{"formula": "lithium iron phosphide Li2Fe12P7", "sg": "P-6", "xc": "DFT (r2SCAN)", "density [g/cm³]": 5.94, "energy above the lowest-energy combination of other phases [meV/atom]": 17, "atomisation energy per atom [eV atom⁻¹]": 4.33, "DOS at the Fermi level [per eV per atom]": 0.39}
{"formula": "1212-type TlSr2YCu2O7", "case": "(001)-oriented surface", "xc": "DFT (r2SCAN)", "remark": "may be polar", "surface energy σ [J/m²]": 1.1}
{"formula": "Sr2Ca(PO4)2", "sg": "R-3m", "xc": "hybrid DFT (HSE06)", "calculated Eg [eV]": 7.4}
{"formula": "Cr(BF4)F", "sg": "C2/c", "xc": "r2SCAN+U", "shear modulus G [GPa]": 7, "E [GPa]": 17}
{"formula": "BaZn2F6", "sg": "P-31m", "xc": "DFT (r2SCAN)", "volume [Å3/atom]": 15}
{"formula": "titanium vanadium carbide TiV2C2", "sg": "Immm", "xc": "r2SCAN+DMFT at 600 K with a fixed double counting", "spectral weight on magnetic ions normalised to the total at the poorer edge of the DMFT energy gap, assigned 0 if there is no gap or a broad band sets it [%]": 0.00}
{"formula": "fingerite (Cu11V6O26)", "xc": "r2SCAN+U", "maximum on-site magnetic moment [μB]": 0.71, "saturation magnetic polarisation Js [T]": 0.00, "energy advantage of parallel spin alignment over the best alternative arrangement [meV per magnetic atom]": -9}
{"formula": "SrMg5P4", "sg": "P-3m1", "xc": "hybrid DFT (HSE06)", "calculated Eg [eV]": 1.9}